DFT results

CuFe2Zr [P-4m2] was studied in r2SCAN, where its formation energy equals -0.14 eV per atom. B14Se5 [P21/m] was studied in r²SCAN+rVV10, where its magnetic moment equals 0.00 μB per atom. H12Mg3Rh2 [R3] was studied in r2SCAN, where its volume equals 8.6 Å³ per atom. Within r²SCAN+U, by a search for non-collinear orders, CsFeO2 [P42/ncm] is found to have a net moment with spins free to turn of 0.00 μB per formula unit. Within r²SCAN+rVV10, CoTe5Zn3 [P3] is found to have a volume of 26.4 Å³ per atom. ordered WGe0.5Si1.5 [Pmma] was studied in r2SCAN, where its formation energy equals -0.18 eV per atom. Fe4I6S [C2] was studied in r²SCAN+U+rVV10, where its formation energy equals -0.36 eV per atom. Al3As8Ba3Fe3Li6P [Pmmn] (double counting: fixed, bands: r2scan, kelvin: 600) was studied in r²SCAN+DMFT at 600 K with a fixed double counting, where its magnetic ions' share of the states at the poorer edge of the gap by DMFT, taken as 0 if there is no gap or a wide band sets it equals 0.00 %. CrO7RuSb [P1] was studied in r²SCAN+U+rVV10, where its volume equals 11.5 Å³ per atom. Fe6Ta4O19 [P-31m] was studied in HSE06, where its calculated least direct gap equals 3.66 eV. a (3 2 1)-oriented Co3MnTi4 surface [Im-3m] was studied in r2SCAN, where its surface energy equals 2.52 J/m². Ti2TaN2 [C2/m] was studied in r2SCAN, where its formation energy equals -1.56 eV per atom.